At the HSE06 level, a film, in (100) orientation, of BaNiO2 (about 14 Å thick) shows a calculated VBM–CBM gap of 1.54 eV.

At the PBEsol level, Hf substituting for vanadium in Nb6VAl (No. 200) (1 in 4) shows a DOS near EF (about ±0.4 eV) of 1.038 states/eV per atom.

According to PBEsol, CdHgZn3Te5 (No. 160) has a ΔHf of -0.33 eV atom⁻¹.

At the PET-OMat-S (machine-learned potential) level, the (100) surface of Na2Fe2OSe2 (I4/mmm) (4.0 Å film) shows a specific surface energy of 0.53 J/m^2.

At the r2SCAN+SOC level, neutral interstitial Hf in Ca2HfPt4Ga3 (No. 115) (30-atom cell) shows a DOS near EF (about ±0.4 eV) of 0.463 states/eV per atom.

At the r2SCAN level, Pt substituting for Rh (site 2 of 3) in La2Rh4AgAs3 (No. 21) (1 in 12) shows a unit cell dimension a of 5.990 Å, a lattice constant b of 5.963 Å, a cell length c of 10.57 Å, an average nearest-neighbor distance at the 4-coordinate dopant site of 2.572 Å and a lattice volume change on a per-atom basis of 0.440 %.

At the MACE-MPA-0 (machine-learned potential) level, BaSrNiMoO6 (No. 216) shows a V/N of 13.2 Å^3/atom.

According to SevenNet-l3i5 (machine-learned potential), Ni3Pd5Se8 (C2/m) has a V/N of 17.8 Å^3/atom.

At the PBEsol level, In4Al5Ga3P6As6 (No. 1) shows a ΔHf of -0.33 eV atom⁻¹.

According to PBEsol, Zn substituting for Pd (site 2 of 3) in Hf4RhPd3 (No. 6) (1 in 12) has a DOS near EF (about ±0.4 eV) of 0.765 states/eV per atom.

At the rev-vdW-DF2 level, Sn substituting for In in InGeTe (R-3m) (1 in 8) shows a calculated energy gap between occupied and unoccupied states of 0.000 eV.

At the HSE06 level, Ge substituting for B in BaB2VO6 (No. 148) (1 in 8) shows a calculated energy gap between occupied and unoccupied states of 1.436 eV, a total spin magnetic moment of the cell of 5 μ_B and a maximum local spin moment of 1.849 μ_B.